HSE predicts that a vacancy on the gallium sublattice complexed with a fluorine interstitial (V<sub>Ga</sub>–F<sub>i</sub>) in GaN (net spin 2 μB at charge 0 and 1 μB at charge -1) (remark: the same atoms are lower as another defect; the spin is unsure) has an E(0/-) - E<sub>VBM</sub> of 1.58 eV and an E<sub>CBM</sub> - E(0/-) of 1.63 eV.
r²SCAN predicts that an O atom (bonded to 3 In and 1 Zn; 2.69 Å from the defect) at an O vacancy holding two H (charge 0; as two H on metals; the missing O was bonded to 3 In and 1 Ga; nearest metals Ga at 1.9 Å, In at 2.3 Å, In at 2.4 Å, In at 2.8 Å and Zn at 3.3 Å) in a-InGaZnO<sub>4</sub> at a low density of 5.53 g/cm³ (remark: not checked against measurements; a learned potential made the glass; includes a lasting rearrangement of the glass; with the core hole its sign may differ) has an O 1s XPS binding energy shift (initial-state approximation) referenced to the mean of all O sites in the defect-free film of 0.12 eV and an initial-state O 1s core-level binding energy shift relative to the same atom in the defect-free structure of 0.15 eV.